DFT results

We ran HSE06 on r²SCAN+rVV10 geometries on t-phase HfO₂ (space group P42/nmc) with 6.25 cation% Ca and 6.25 cation% W (fully relaxed, single Hf₂₈Ca₂W₂O₆₄ SQS) (remark: the same calculation in r2SCAN+rVV10 missed its lab check; the tetragonal cell is distorted, and is tetragonal only on average) and found that its E − E_Pca2_1 is 10.7 meV per formula unit.
When m-ZrO₂ in P21/c with S replacing anions on 1.56% of anion sites (Zr₃₂O₆₃S supercell, zero stress) is calculated with DFT (PBEsol) (remark: not checked against measurements), the E − E_Pca2_1 is -53.6 meV per formula unit.
We ran r²SCAN+rVV10 on non-polar orthorhombic (Pbcn) HfO2 with La on 12.5% of the cation sites and compensating vacancies on 3.12% of the O sites, with the dopants clustered on neighbouring sites (Hf₂₈La₄O₆₂ supercell, zero stress) (remark: not checked against measurements; the polar phase is strongly distorted) and found that its E − E_Pca2_1 is 73.0 meV per formula unit.
We ran DFT (LDA) on antipolar orthorhombic (Pbca) Hf0.5Zr0.5O2 with Pr on 6.25% of the cation sites and compensating vacancies on 1.56% of the O sites (stress-free, one quasi-random Hf15Zr15Pr2O63 cell) (remark: not checked against measurements) and found that its E − E_Pca2_1 is -10.1 meV per formula unit.